First-principles data

Calculations on CsLuMnS3 [Cmcm] with r2SCAN+rVV10 yield a ΔHf of -1.8 eV/atom.

Calculations on Tl2Mn(SO4)2·6H2O [P21/c] with r2SCAN+U+rVV10 yield a ΔHf of -1.3 eV/atom.

With r2SCAN, we obtain for Sn4PdRh3Ba2 [P-4m2] a ΔHf of -0.7 eV/atom.

With r2SCAN, we obtain for In2AuLa2 [C2/m] a ΔHf of -0.7 eV/atom.

With r2SCAN, we obtain for Ir3Ga4 [R-3m] a ΔHf of -0.4 eV/atom.

With r2SCAN, we obtain for InWNb14 [P4/mmm] a ΔHf of 0.0 eV/atom.

Calculations on VAuRb2Se4 [Fddd] with r2SCAN+rVV10 yield a ΔHf of -1.0 eV/atom.

Calculations on In2Ag9Sr3 [Immm] with r2SCAN yield a ΔHf of -0.2 eV/atom.

Calculations on Fe5La12C15 [P-62m] with r2SCAN yield a ΔHf of -0.3 eV/atom.

With r2SCAN, we obtain for Au3Ge4 [C2/m] a ΔHf of 0.1 eV/atom.

Calculations on Ta4NiIr [I422] with r2SCAN yield a ΔHf of -0.4 eV/atom.

Calculations on Ag2TeS3 [Cmc21] with r2SCAN+rVV10 yield a ΔHf of 0.0 eV/atom.

Calculations on palladium disulfide [Pnnm] with r2SCAN yield a ΔHf of -0.3 eV/atom. Experiment gives PdS2 (Pbca) a formation enthalpy of -78.211 kJ/mol (298 K).

Calculations on SnAlCr6 [R-3] with r2SCAN yield a ΔHf of 0.1 eV/atom.

Calculations on Li2MnFeB2O6 [Cc] with r2SCAN+U yield a ΔHf of -2.3 eV/atom.

With r2SCAN, we obtain for NbPd14Sb [P4/mmm] a ΔHf of -0.2 eV/atom.